DFT results

With LAK, we obtain for cubic Pt₄RuTa in #216 a calculated band gap of 0.0 eV.